Relaxed structures from a DFT study of Si on C's site at the C core of the basal 90° Shockley partial in SiC (P63mc)

They can include metastable forms and reference structures, such as a clean host or a free molecule. Learned potentials proposed many of the starting structures, and made any amorphous part.

The defect in the dipole's cell (C447Si449, charge -1, net moment 1 μB), relaxed in r2SCAN:
896
Lattice="19.5304 -20.1947 -1.4829 17.7455 20.1947 1.5496 0 0 12.3107" pbc="T T T"
C 19.094 -17.969 -0.007
Si 20.898 -17.347 0.005
C 20.983 -15.451 0.015
C 15.689 -15.422 -0.005
Si 17.464 -14.801 0.005
Si 22.78 -14.833 0.027
C 17.501 -12.907 0.02
C 22.817 -12.925 0.039
Si 15.739 -12.274 0.017
Si 21.045 -12.29 0.032
C 10.43 -10.413 0.02
C 15.737 -10.395 0.03
C 21.054 -10.393 0.043
Si 13.964 -9.776 0.027
Si 19.275 -9.761 0.04
C 8.647 -7.952 0.011
C 13.942 -7.898 0.038
Si 10.418 -7.353 0.029
Si 15.697 -7.256 0.046
C 10.408 -5.507 0.045
C 31.805 -5.315 0.033
Si 6.918 -4.856 -0.011
Si 28.176 -4.576 0.038
C 6.974 -2.993 -0.036
C 33.721 -2.811 0.008
C 28.166 -2.601 0.003
Si 5.292 -2.258 -0.046
Si 31.957 -2.148 -0.013
Si 26.39 -12.319 0.055
C 26.4 -10.398 0.057
Si 24.62 -9.752 0.053
C 19.252 -7.864 0.052
C 24.616 -7.833 0.064
C 29.97 -7.823 0.052
Si 21.024 -7.233 0.06
Si 26.398 -7.18 0.066
C 15.646 -5.372 0.061
C 20.972 -5.34 0.076
C 26.382 -5.257 0.079
Si 12.131 -4.812 0.058
Si 17.394 -4.726 0.07
Si 22.74 -4.695 0.088
C 12.069 -2.924 0.087
C 17.281 -2.833 0.087
C 22.627 -2.8 0.115
Si 10.294 -2.396 0.114
Si 15.482 -2.215 0.084
Si 20.801 -2.187 0.102
Si 26.227 -2.076 0.129
C 15.26 -0.329 0.101
C 20.592 -0.303 0.119
Si 13.42 0.281 0.127
Si 18.789 0.325 0.098
Si 24.054 0.37 0.187
C 25.846 -0.22 0.297
C 9.856 -0.566 0.421
C 8.275 -0.552 1.151
C 29.613 -0.194 1.308
Si 31.402 0.388 1.434
Si 18.24 -17.332 1.529
C 18.327 -15.439 1.543
Si 14.835 -14.774 1.536
Si 7.765 -7.347 1.546
C 7.774 -5.495 1.534
C 4.41 -2.881 1.498
C 30.989 -2.758 1.538
Si 7.874 -2.386 1.469
Si 2.688 -2.217 1.496
Si 34.653 -2.185 1.543
Si 29.203 -2.05 1.504
C 2.887 -0.321 1.474
C 34.854 -0.291 1.509
Si 4.712 0.288 1.467
Si 36.655 0.333 1.535
C 4.927 2.183 1.486
C 31.583 2.277 1.506
Si 6.772 2.769 1.489
Si 33.358 2.884 1.524
Si 28.168 3.023 1.527
C 6.822 4.679 1.519
C 28.182 4.871 1.542
Si 29.951 5.454 1.542
C 12.209 9.783 1.547
Si 10.43 10.44 1.542
C 15.795 12.312 1.535
C 21.094 12.28 1.545
Si 17.579 12.932 1.536
Si 22.866 12.885 1.548
Si 12.238 12.977 1.531
C 17.631 14.822 1.522
C 22.894 14.755 1.535
Si 19.421 15.449 1.525
Si 14.09 15.486 1.513
C 19.524 17.343 1.511
Si 17.786 17.994 1.501
C 23.662 -15.479 1.565
Si 20.112 -14.814 1.554
C 25.494 -12.955 1.592
C 14.859 -12.892 1.553
C 20.152 -12.913 1.567
Si 13.094 -12.269 1.551
Si 18.385 -12.283 1.563
Si 23.717 -12.303 1.581
C 13.09 -10.403 1.563
C 18.39 -10.394 1.575
C 23.728 -10.394 1.589
Si 11.314 -9.803 1.561
Si 16.615 -9.763 1.572
Si 21.945 -9.759 1.586
Si 27.292 -9.748 1.597
C 11.303 -7.943 1.567
C 16.59 -7.874 1.583
C 21.93 -7.853 1.598
C 27.295 -7.819 1.602
Si 13.054 -7.294 1.577
Si 18.354 -7.243 1.592
Si 23.708 -7.212 1.605
Si 29.077 -7.17 1.591
C 13.021 -5.421 1.591
C 18.299 -5.355 1.606
C 23.667 -5.312 1.622
C 29.088 -5.235 1.579
Si 9.537 -4.913 1.587
Si 14.754 -4.749 1.602
Si 20.058 -4.715 1.617
Si 30.918 -4.659 1.569
Si 25.446 -4.647 1.628
C 9.552 -3.085 1.634
C 14.659 -2.856 1.622
C 19.944 -2.822 1.636
Si 12.871 -2.257 1.631
Si 18.137 -2.2 1.626
C 17.945 -0.314 1.631
Si 16.138 0.313 1.624
C 10.522 2.091 1.613
C 15.96 2.207 1.609
C 21.259 2.23 1.631
C 26.433 2.391 1.635
Si 12.317 2.774 1.606
Si 17.718 2.842 1.613
Si 22.995 2.878 1.637
C 12.248 4.679 1.581
C 17.628 4.73 1.595
C 22.929 4.762 1.605
Si 8.629 5.291 1.559
Si 14.031 5.337 1.584
Si 19.39 5.368 1.597
Si 24.67 5.434 1.594
C 8.64 7.224 1.552
C 13.999 7.245 1.57
C 19.347 7.26 1.58
C 24.648 7.302 1.577
C 29.957 7.323 1.559
Si 12.209 7.869 1.561
Si 17.566 7.884 1.573
Si 22.873 7.896 1.579
Si 28.183 7.925 1.561
C 17.552 9.773 1.557
C 22.857 9.765 1.566
Si 15.778 10.411 1.55
Si 21.089 10.397 1.56
Si 26.398 10.383 1.567
C 25.354 -2.746 1.664
Si 23.492 -2.158 1.66
C 12.596 -0.37 1.693
C 23.228 -0.279 1.71
Si 21.431 0.339 1.664
Si 10.709 0.185 1.836
Si 26.625 0.546 1.88
Si 7.502 0.208 2.832
Si 28.828 0.551 2.811
C 7.006 -2.971 3.025
Si 5.322 -2.254 3.025
C 5.619 -0.364 2.957
C 32.221 -0.261 2.987
Si 2.047 0.316 3.014
Si 34.018 0.351 3.039
C 7.707 2.103 3.001
C 2.238 2.211 3.023
C 29.008 2.397 3.045
Si 4.068 2.811 3.039
C 16.873 17.361 3.041
C 19.095 -17.969 3.066
Si 20.9 -17.349 3.076
C 20.983 -15.452 3.09
C 15.688 -15.423 3.073
Si 17.463 -14.801 3.083
Si 22.781 -14.835 3.101
C 17.5 -12.907 3.099
C 22.817 -12.926 3.115
Si 15.738 -12.274 3.095
Si 21.045 -12.29 3.11
Si 26.393 -12.317 3.131
C 10.43 -10.414 3.098
C 15.738 -10.394 3.107
C 21.054 -10.393 3.121
C 26.401 -10.397 3.133
Si 13.964 -9.775 3.105
Si 19.275 -9.761 3.117
Si 24.621 -9.751 3.131
C 8.648 -7.949 3.088
C 13.943 -7.897 3.115
C 19.252 -7.864 3.129
C 24.616 -7.833 3.142
C 29.97 -7.822 3.13
Si 10.421 -7.352 3.107
Si 15.699 -7.257 3.123
Si 21.025 -7.233 3.138
Si 26.398 -7.179 3.144
C 10.415 -5.505 3.121
C 15.65 -5.374 3.138
C 31.805 -5.315 3.111
Si 6.932 -4.843 3.063
Si 12.143 -4.816 3.135
Si 17.399 -4.728 3.147
Si 28.176 -4.576 3.115
C 33.72 -2.811 3.085
C 28.165 -2.601 3.081
Si 31.956 -2.148 3.065
C 13.285 2.184 3.141
C 34.198 2.241 3.063
Si 9.573 2.703 3.115
Si 15.048 2.83 3.143
Si 30.767 2.946 3.051
C 9.542 4.639 3.104
C 14.956 4.721 3.127
C 20.286 4.739 3.141
C 25.55 4.833 3.134
C 30.813 4.819 3.077
Si 5.941 5.313 3.068
Si 11.333 5.308 3.114
Si 16.725 5.361 3.129
Si 22.039 5.384 3.14
Si 27.304 5.469 3.091
C 11.318 7.23 3.101
C 16.681 7.258 3.114
C 22.002 7.268 3.121
C 27.298 7.328 3.099
Si 9.535 7.87 3.09
Si 14.894 7.88 3.105
Si 20.226 7.886 3.116
Si 25.523 7.915 3.112
C 9.539 9.793 3.082
C 14.885 9.778 3.09
C 20.209 9.768 3.101
C 25.513 9.774 3.108
Si 13.107 10.422 3.084
Si 18.44 10.406 3.094
Si 23.739 10.387 3.103
C 13.123 12.333 3.072
C 18.453 12.299 3.078
C 23.738 12.257 3.089
Si 14.916 12.947 3.071
Si 20.23 12.919 3.08
C 14.965 14.842 3.056
C 20.277 14.803 3.066
Si 22.058 15.421 3.069
Si 16.767 15.465 3.058
C 20.972 -5.341 3.154
C 26.382 -5.257 3.157
Si 22.74 -4.695 3.165
C 12.101 -2.937 3.163
C 17.294 -2.835 3.163
C 22.627 -2.8 3.193
Si 10.335 -2.408 3.188
Si 15.502 -2.217 3.158
Si 20.802 -2.188 3.18
Si 26.226 -2.076 3.207
C 15.316 -0.329 3.163
C 20.591 -0.304 3.196
Si 13.511 0.289 3.173
Si 18.79 0.324 3.174
C 18.62 2.217 3.157
C 23.872 2.26 3.183
Si 20.369 2.854 3.164
Si 25.574 2.972 3.172
Si 24.052 0.37 3.265
C 9.963 -0.58 3.449
C 25.844 -0.22 3.375
C 8.421 -0.556 4.199
C 29.612 -0.194 4.386
Si 7.897 -2.365 4.544
C 2.907 -0.323 4.526
Si 31.401 0.388 4.512
Si 18.242 -17.334 4.604
C 23.664 -15.481 4.634
C 18.327 -15.441 4.62
Si 14.835 -14.775 4.614
Si 20.112 -14.816 4.629
C 14.859 -12.892 4.631
C 20.152 -12.914 4.645
Si 13.094 -12.269 4.629
Si 18.386 -12.284 4.641
C 13.091 -10.404 4.641
Si 11.315 -9.804 4.638
Si 16.616 -9.764 4.65
C 11.306 -7.946 4.643
Si 7.766 -7.341 4.623
C 7.779 -5.487 4.611
Si 30.918 -4.659 4.646
C 4.42 -2.89 4.56
C 30.989 -2.758 4.615
Si 2.703 -2.213 4.562
Si 34.655 -2.184 4.618
Si 29.202 -2.05 4.582
C 34.857 -0.291 4.582
Si 4.79 0.259 4.563
Si 36.661 0.332 4.603
C 4.969 2.163 4.567
C 31.582 2.277 4.584
Si 6.836 2.698 4.585
Si 33.357 2.884 4.602
Si 28.168 3.023 4.605
C 6.845 4.643 4.603
C 28.181 4.871 4.62
Si 8.639 5.295 4.63
Si 29.951 5.454 4.62
C 8.642 7.227 4.626
C 14.006 7.254 4.647
C 29.957 7.322 4.637
Si 12.215 7.877 4.637
Si 28.182 7.925 4.639
C 12.211 9.787 4.624
C 17.553 9.774 4.635
C 22.858 9.767 4.644
Si 10.431 10.442 4.62
Si 15.779 10.413 4.628
Si 21.09 10.399 4.638
Si 26.398 10.385 4.645
C 15.796 12.313 4.612
C 21.098 12.283 4.622
Si 17.581 12.933 4.614
Si 22.871 12.89 4.624
Si 12.239 12.977 4.609
C 17.633 14.823 4.599
C 22.905 14.761 4.609
Si 14.09 15.486 4.591
Si 19.424 15.451 4.601
C 19.53 17.344 4.582
Si 17.792 17.995 4.575
C 17.976 19.891 4.552
C 25.494 -12.955 4.662
Si 23.718 -12.304 4.656
C 18.39 -10.394 4.653
C 23.728 -10.394 4.666
Si 21.945 -9.759 4.663
Si 27.292 -9.748 4.674
C 16.591 -7.874 4.662
C 21.93 -7.853 4.676
C 27.295 -7.819 4.68
Si 13.055 -7.293 4.656
Si 18.355 -7.243 4.67
Si 23.708 -7.212 4.683
Si 29.077 -7.17 4.669
C 13.026 -5.42 4.672
C 18.3 -5.356 4.685
C 23.666 -5.312 4.7
C 29.088 -5.235 4.657
Si 9.544 -4.907 4.662
Si 14.761 -4.751 4.68
Si 20.059 -4.715 4.696
Si 25.445 -4.647 4.706
C 9.566 -3.083 4.696
C 14.68 -2.86 4.698
C 19.946 -2.822 4.716
C 25.353 -2.747 4.742
Si 12.904 -2.255 4.698
Si 18.14 -2.201 4.706
Si 23.491 -2.158 4.738
C 12.733 -0.363 4.714
C 17.951 -0.315 4.714
Si 16.148 0.314 4.706
Si 21.428 0.338 4.743
C 10.587 2.123 4.654
C 15.963 2.209 4.689
C 21.258 2.23 4.709
C 26.433 2.391 4.713
Si 12.354 2.802 4.67
Si 17.72 2.843 4.693
Si 22.994 2.878 4.715
C 12.269 4.7 4.657
C 17.63 4.732 4.674
C 22.928 4.762 4.683
Si 14.045 5.35 4.661
Si 19.391 5.369 4.675
Si 24.669 5.434 4.672
C 19.348 7.261 4.657
C 24.647 7.302 4.655
Si 17.567 7.885 4.651
Si 22.874 7.897 4.657
C 23.226 -0.279 4.789
Si 10.936 0.221 4.764
Si 26.625 0.546 4.958
Si 28.828 0.551 5.889
C 19.097 -17.972 6.141
Si 20.902 -17.354 6.147
Si 6.932 -4.826 6.137
C 7.004 -2.947 6.102
Si 5.302 -2.235 6.103
Si 31.957 -2.148 6.142
C 5.5 -0.421 6.077
C 32.224 -0.261 6.064
Si 8.291 0.163 6.065
Si 2.046 0.309 6.067
Si 34.022 0.35 6.115
C 7.849 2.078 6.107
C 2.239 2.207 6.09
C 34.199 2.241 6.14
C 29.008 2.397 6.123
Si 4.07 2.807 6.094
Si 30.767 2.946 6.129
Si 5.943 5.312 6.128
Si 14.916 12.947 6.149
C 14.966 14.842 6.133
C 20.28 14.802 6.141
Si 22.062 15.424 6.14
Si 16.768 15.466 6.133
C 16.875 17.361 6.114
C 20.985 -15.455 6.165
C 15.689 -15.423 6.15
Si 17.464 -14.802 6.16
Si 22.782 -14.837 6.172
C 17.501 -12.907 6.176
C 22.817 -12.927 6.19
Si 15.739 -12.275 6.173
Si 21.045 -12.291 6.186
Si 26.393 -12.32 6.204
C 10.431 -10.413 6.176
C 15.738 -10.395 6.185
C 21.054 -10.394 6.198
C 26.401 -10.399 6.21
Si 13.965 -9.776 6.182
Si 19.275 -9.762 6.195
Si 24.621 -9.752 6.208
C 8.648 -7.949 6.164
C 13.944 -7.899 6.193
C 19.252 -7.864 6.208
C 24.616 -7.833 6.219
C 29.971 -7.823 6.208
Si 10.423 -7.357 6.18
Si 15.699 -7.257 6.202
Si 21.024 -7.233 6.216
Si 26.398 -7.179 6.222
C 10.42 -5.517 6.187
C 15.651 -5.374 6.218
C 20.971 -5.34 6.233
C 26.382 -5.257 6.235
C 31.805 -5.315 6.188
Si 12.137 -4.804 6.207
Si 17.399 -4.727 6.227
Si 22.74 -4.695 6.244
Si 28.176 -4.576 6.193
C 12.092 -2.914 6.229
C 17.295 -2.835 6.244
C 33.721 -2.811 6.162
C 28.165 -2.601 6.159
Si 10.328 -2.332 6.221
Si 15.504 -2.216 6.241
C 10.162 -0.434 6.249
C 13.285 2.19 6.226
C 18.618 2.217 6.239
Si 9.636 2.766 6.168
Si 15.05 2.833 6.226
Si 20.367 2.853 6.243
Si 25.574 2.972 6.249
C 9.569 4.675 6.17
C 14.958 4.725 6.207
C 20.286 4.739 6.22
C 25.55 4.833 6.212
C 30.813 4.819 6.155
Si 11.351 5.329 6.188
Si 16.727 5.362 6.208
Si 22.039 5.384 6.218
Si 27.304 5.469 6.169
C 11.326 7.243 6.177
C 16.683 7.259 6.192
C 22.002 7.269 6.198
C 27.298 7.329 6.177
Si 9.537 7.869 6.167
Si 14.896 7.885 6.184
Si 20.226 7.887 6.194
Si 25.523 7.916 6.19
C 9.54 9.793 6.16
C 14.886 9.781 6.169
C 20.209 9.769 6.179
C 25.513 9.775 6.185
Si 13.107 10.423 6.163
Si 18.44 10.407 6.172
Si 23.739 10.39 6.18
C 13.123 12.333 6.15
C 18.454 12.299 6.156
C 23.739 12.261 6.167
Si 20.231 12.92 6.157
C 22.626 -2.8 6.272
Si 20.801 -2.188 6.26
Si 26.226 -2.076 6.285
C 15.32 -0.329 6.253
C 20.589 -0.304 6.278
Si 13.52 0.294 6.259
Si 18.786 0.324 6.259
Si 24.052 0.37 6.343
C 23.872 2.26 6.261
C 25.844 -0.22 6.452
C 29.614 -0.194 7.463
C 4.402 -2.899 7.647
Si 2.684 -2.218 7.639
C 2.841 -0.326 7.616
Si 4.674 0.257 7.552
Si 31.403 0.388 7.589
C 4.944 2.163 7.622
Si 6.814 2.721 7.616
Si 17.794 17.994 7.647
C 17.974 19.889 7.62
Si 18.243 -17.335 7.681
C 23.661 -15.48 7.709
C 18.329 -15.442 7.697
Si 14.835 -14.775 7.691
Si 20.114 -14.817 7.705
C 25.493 -12.953 7.736
C 14.859 -12.892 7.708
C 20.153 -12.915 7.721
Si 13.094 -12.268 7.707
Si 18.386 -12.284 7.718
Si 23.717 -12.303 7.732
C 13.089 -10.403 7.718
C 18.39 -10.394 7.731
C 23.728 -10.394 7.743
Si 11.314 -9.801 7.717
Si 16.615 -9.764 7.728
Si 21.945 -9.759 7.741
C 11.302 -7.941 7.724
C 16.59 -7.874 7.74
Si 7.761 -7.345 7.698
Si 13.054 -7.293 7.731
Si 18.354 -7.243 7.749
Si 29.077 -7.171 7.746
C 7.766 -5.495 7.687
C 13.022 -5.421 7.743
C 29.088 -5.236 7.734
Si 9.529 -4.918 7.703
Si 30.918 -4.659 7.724
C 9.53 -3.098 7.701
C 30.99 -2.758 7.693
Si 7.829 -2.386 7.682
Si 34.656 -2.185 7.695
Si 29.203 -2.05 7.659
C 34.86 -0.292 7.659
Si 10.894 0.317 7.718
Si 36.664 0.33 7.678
C 10.581 2.19 7.724
C 31.583 2.277 7.661
Si 33.358 2.883 7.679
Si 28.168 3.023 7.682
C 6.837 4.655 7.657
C 12.272 4.713 7.737
C 28.182 4.871 7.697
Si 8.639 5.286 7.703
Si 14.046 5.355 7.742
Si 24.669 5.434 7.749
Si 29.951 5.454 7.698
C 8.643 7.221 7.705
C 14.007 7.257 7.725
C 19.347 7.26 7.735
C 24.647 7.302 7.732
C 29.956 7.323 7.715
Si 12.214 7.875 7.718
Si 17.566 7.885 7.729
Si 22.873 7.897 7.734
Si 28.182 7.925 7.717
C 12.21 9.786 7.705
C 17.552 9.774 7.713
C 22.858 9.767 7.72
Si 10.431 10.441 7.699
Si 15.778 10.413 7.707
Si 21.091 10.4 7.715
Si 26.398 10.385 7.722
C 15.796 12.313 7.691
C 21.098 12.284 7.699
Si 17.581 12.933 7.691
Si 22.871 12.895 7.702
Si 12.239 12.977 7.687
C 17.633 14.823 7.675
C 22.904 14.768 7.686
Si 14.091 15.486 7.668
Si 19.425 15.45 7.675
C 19.532 17.342 7.652
Si 27.292 -9.75 7.751
C 21.93 -7.853 7.753
C 27.295 -7.82 7.757
Si 23.708 -7.213 7.76
C 18.299 -5.355 7.765
C 23.667 -5.312 7.778
Si 14.755 -4.748 7.757
Si 20.057 -4.715 7.775
Si 25.445 -4.647 7.784
C 14.663 -2.854 7.775
C 19.942 -2.821 7.796
C 25.353 -2.747 7.82
Si 12.879 -2.251 7.774
Si 18.135 -2.2 7.788
Si 23.491 -2.157 7.816
C 8.005 -0.554 7.774
C 12.679 -0.356 7.808
C 17.94 -0.314 7.801
Si 16.131 0.314 7.801
Si 21.428 0.339 7.823
C 15.955 2.208 7.775
C 21.258 2.23 7.788
C 26.433 2.391 7.791
Si 12.354 2.824 7.757
Si 17.715 2.842 7.774
Si 22.994 2.878 7.793
C 17.628 4.731 7.753
C 22.928 4.762 7.761
Si 19.39 5.369 7.754
C 23.226 -0.279 7.867
Si 26.626 0.546 8.034
Si 28.829 0.551 8.966
C 32.225 -0.262 9.142
Si 7.086 0.23 9.114
C 19.095 -17.971 9.222
Si 20.899 -17.351 9.229
C 20.985 -15.454 9.244
C 15.69 -15.423 9.228
Si 17.465 -14.802 9.238
C 8.645 -7.949 9.242
Si 6.914 -4.862 9.222
C 6.959 -3.007 9.204
C 33.722 -2.811 9.239
C 28.166 -2.601 9.237
Si 5.265 -2.27 9.186
Si 31.958 -2.149 9.219
C 5.347 -0.37 9.16
Si 2.023 0.313 9.158
Si 34.024 0.349 9.193
C 7.628 2.101 9.194
C 2.232 2.206 9.17
C 34.2 2.24 9.217
C 29.008 2.397 9.2
Si 4.058 2.81 9.164
Si 30.767 2.946 9.206
C 30.813 4.819 9.232
Si 5.937 5.318 9.198
Si 27.304 5.47 9.247
Si 9.533 7.866 9.245
C 9.538 9.791 9.238
C 14.885 9.779 9.248
Si 13.107 10.422 9.242
Si 18.439 10.406 9.25
C 13.123 12.332 9.228
C 18.452 12.298 9.233
C 23.735 12.258 9.244
Si 14.916 12.947 9.227
Si 20.229 12.918 9.235
C 14.966 14.842 9.21
C 20.274 14.8 9.219
Si 22.055 15.417 9.221
Si 16.769 15.466 9.21
C 16.877 17.361 9.19
Si 22.781 -14.835 9.251
C 17.501 -12.907 9.254
C 22.818 -12.925 9.268
Si 15.739 -12.274 9.25
Si 21.045 -12.291 9.264
Si 26.39 -12.321 9.283
C 10.43 -10.413 9.253
C 15.737 -10.394 9.263
C 21.054 -10.393 9.276
C 26.4 -10.4 9.287
Si 13.964 -9.775 9.26
Si 19.275 -9.762 9.273
Si 24.62 -9.752 9.286
C 13.941 -7.896 9.271
C 19.252 -7.864 9.286
C 24.616 -7.833 9.297
C 29.97 -7.824 9.286
Si 10.414 -7.344 9.259
Si 15.696 -7.255 9.28
Si 21.024 -7.233 9.294
Si 26.398 -7.18 9.299
C 10.401 -5.49 9.269
C 15.645 -5.371 9.296
C 20.971 -5.34 9.311
C 26.382 -5.258 9.312
C 31.805 -5.316 9.266
Si 12.142 -4.825 9.284
Si 17.394 -4.725 9.305
Si 22.74 -4.694 9.321
Si 28.176 -4.576 9.271
C 12.09 -2.944 9.304
C 17.282 -2.832 9.323
C 22.626 -2.8 9.35
Si 10.299 -2.531 9.285
Si 15.483 -2.214 9.322
Si 20.8 -2.187 9.338
Si 9.425 -0.48 9.271
C 15.269 -0.327 9.345
Si 18.784 0.325 9.339
C 13.26 2.189 9.316
C 18.618 2.218 9.317
C 23.873 2.26 9.338
Si 9.548 2.672 9.262
Si 15.035 2.826 9.31
Si 20.367 2.854 9.321
Si 25.574 2.973 9.327
C 9.53 4.62 9.257
C 14.951 4.719 9.286
C 20.285 4.739 9.298
C 25.551 4.834 9.289
Si 11.328 5.302 9.269
Si 16.723 5.359 9.288
Si 22.038 5.384 9.296
C 11.315 7.227 9.256
C 16.68 7.257 9.27
C 22.001 7.268 9.276
C 27.298 7.329 9.254
Si 14.894 7.882 9.264
Si 20.225 7.886 9.272
Si 25.523 7.916 9.267
C 20.209 9.768 9.256
C 25.512 9.775 9.262
Si 23.738 10.388 9.257
Si 26.227 -2.076 9.362
C 20.588 -0.303 9.356
Si 13.437 0.294 9.365
Si 24.054 0.37 9.42
C 25.845 -0.22 9.53
C 7.944 -0.534 10.536
C 29.614 -0.194 10.54
C 4.393 -2.889 10.737
Si 7.818 -2.388 10.726
Si 2.672 -2.22 10.729
Si 29.203 -2.05 10.737
C 2.829 -0.324 10.72
C 34.856 -0.291 10.741
Si 4.621 0.289 10.714
Si 31.404 0.388 10.666
C 4.906 2.182 10.722
C 31.584 2.277 10.738
Si 6.753 2.781 10.725
Si 14.091 15.486 10.746
C 19.525 17.343 10.737
Si 17.788 17.994 10.729
C 17.962 19.889 10.709
Si 18.243 -17.333 10.762
C 23.655 -15.471 10.795
C 18.329 -15.441 10.776
Si 14.835 -14.774 10.769
Si 20.114 -14.815 10.785
C 14.858 -12.891 10.786
C 20.154 -12.914 10.8
C 25.49 -12.944 10.821
Si 13.093 -12.268 10.784
Si 18.386 -12.284 10.796
Si 23.714 -12.3 10.812
C 13.088 -10.402 10.796
C 18.39 -10.394 10.808
C 23.726 -10.392 10.822
Si 11.313 -9.8 10.793
Si 16.615 -9.763 10.805
Si 21.944 -9.758 10.818
Si 27.291 -9.75 10.83
C 11.299 -7.939 10.798
C 16.59 -7.873 10.817
C 21.929 -7.853 10.831
C 27.294 -7.82 10.835
Si 7.762 -7.352 10.779
Si 13.052 -7.294 10.812
Si 18.354 -7.242 10.825
Si 23.708 -7.213 10.838
Si 29.077 -7.171 10.824
C 7.766 -5.503 10.77
C 13.016 -5.422 10.828
C 18.298 -5.354 10.841
C 29.088 -5.236 10.812
Si 9.523 -4.914 10.825
Si 14.748 -4.747 10.836
Si 30.918 -4.659 10.802
C 30.99 -2.758 10.77
Si 34.654 -2.185 10.775
Si 36.658 0.331 10.764
Si 12.311 2.783 10.846
Si 33.359 2.883 10.757
Si 28.168 3.024 10.76
C 6.814 4.686 10.751
C 12.246 4.684 10.816
C 17.627 4.73 10.831
C 22.929 4.762 10.839
C 28.182 4.871 10.775
Si 8.627 5.283 10.786
Si 14.03 5.339 10.818
Si 19.389 5.368 10.832
Si 24.67 5.434 10.827
Si 29.951 5.454 10.775
C 8.64 7.219 10.783
C 13.999 7.246 10.802
C 19.346 7.26 10.813
C 24.647 7.302 10.81
C 29.956 7.323 10.792
Si 12.208 7.867 10.795
Si 17.565 7.883 10.807
Si 22.873 7.896 10.812
Si 28.182 7.925 10.795
C 12.208 9.781 10.781
C 17.552 9.773 10.791
C 22.857 9.766 10.798
Si 10.43 10.439 10.776
Si 15.778 10.412 10.785
Si 21.088 10.397 10.793
Si 26.398 10.385 10.799
C 15.795 12.312 10.769
C 21.092 12.279 10.778
Si 17.58 12.933 10.769
Si 22.864 12.883 10.781
Si 12.239 12.977 10.764
C 17.631 14.822 10.754
C 22.89 14.751 10.768
Si 19.422 15.449 10.754
C 23.667 -5.312 10.855
Si 20.057 -4.714 10.852
Si 25.446 -4.647 10.861
C 9.52 -3.081 10.87
C 14.643 -2.852 10.856
C 19.94 -2.821 10.872
C 25.354 -2.747 10.897
Si 12.846 -2.257 10.86
Si 18.132 -2.199 10.863
Si 23.492 -2.157 10.893
C 12.548 -0.371 10.914
C 17.934 -0.313 10.875
C 23.228 -0.279 10.944
Si 16.119 0.313 10.874
Si 21.431 0.339 10.898
C 10.512 2.123 10.863
C 15.953 2.207 10.851
C 21.26 2.23 10.864
C 26.433 2.391 10.868
Si 17.714 2.841 10.851
Si 22.995 2.878 10.87
Si 10.658 0.232 11.099
Si 26.626 0.546 11.112
Si 28.829 0.551 12.043
Si 7.348 0.218 12.102
C 5.51 -0.359 12.22
C 32.223 -0.261 12.221
Si 2.019 0.318 12.259
Si 34.02 0.35 12.273
C 7.655 2.114 12.25
C 2.223 2.212 12.258
C 34.2 2.241 12.296
C 29.008 2.397 12.278
Si 4.042 2.825 12.264
Si 30.767 2.946 12.284
C 9.526 4.632 12.343
C 30.814 4.819 12.31
Si 5.929 5.334 12.292
Si 11.323 5.299 12.349
Si 27.305 5.469 12.324
C 11.314 7.224 12.335
C 16.678 7.255 12.347
C 27.298 7.329 12.332
Si 9.532 7.865 12.323
Si 14.89 7.877 12.34
Si 20.225 7.885 12.35
Si 25.523 7.916 12.345
C 9.538 9.79 12.315
C 14.884 9.776 12.325
C 20.208 9.767 12.334
C 25.512 9.774 12.34
Si 13.106 10.42 12.318
Si 18.439 10.405 12.327
Si 23.738 10.386 12.336
C 13.123 12.331 12.305
C 18.451 12.298 12.311
C 23.734 12.254 12.323
Si 14.916 12.947 12.304
Si 20.228 12.917 12.313
C 14.965 14.842 12.289
C 20.272 14.801 12.299
Si 22.051 15.415 12.302
Si 16.767 15.465 12.29
C 16.874 17.361 12.272
C 13.256 2.176 12.386
C 18.621 2.218 12.391
C 23.873 2.26 12.416
Si 9.53 2.697 12.365
Si 15.031 2.822 12.383
Si 20.369 2.854 12.397
Si 25.574 2.973 12.405
C 14.946 4.715 12.362
C 20.286 4.739 12.375
C 25.551 4.834 12.367
Si 16.719 5.357 12.364
Si 22.039 5.384 12.373
C 22.002 7.268 12.353
C 17.962 19.89 13.795
